First-principles data

PBEsol ΔSCF on r2SCAN+rVV10 geometries gives a C atom (in C12H15HfS; bonded to 3 C and Hf; one of 2 alike) of the adsorbed product of the step O-Hf(MeCp)2(OMe)* + H2S → O-Hf(MeCp)2(SH)* + MeOH (earlier: Hf(MeCp)2Me(OMe) binds at O-H and loses Me as CH4) on α-cristobalite SiO2(101) surface with 4.9 single silanol groups per nm² (0.61 nm⁻² coverage) (remark: not checked against measurements; the product may have lower forms) a core-level C 1s binding-energy shift (relative to C bonded to 3 C and Hf in gaseous Hf(MeCp)2Me(OMe)) of 0.29 eV. r2SCAN ΔSCF on r2SCAN+rVV10 geometries gives a C atom (bonded to 3 H and C; one of 2 alike) of intact adsorbed ZnEt2 on α-Al2O3 (0001) (hydroxylated, bridging OH: 15.3 nm⁻²) (0.73 nm⁻² coverage) (remark: not checked against measurements) a core-level C 1s binding-energy shift (relative to C bonded to 3 H and C in gaseous ZnEt2) of -1.47 eV, an initial-state part of the C 1s shift (relative to C bonded to 3 H and C in gaseous ZnEt2) of -0.56 eV and a final-state (screening) part of the C 1s shift (relative to C bonded to 3 H and C in gaseous ZnEt2) of -0.91 eV.